{"formula": "Zn9O8(OH)F", "sg": "P21", "case": "(001) surface", "xc": "DD-RSH-CAM, as a correction to r²SCAN+rVV10", "DD-RSH-CAM ionization potential [eV]": 9.84, "DD-RSH-CAM electron affinity [eV]": 5.65}